compound & symmetry & method & theoretical minimum vertical gap between the valence and conduction bands [eV] \\
\hline
CaAg2SiF8 & P2/m, monoclinic & r2SCAN & 2.56 \\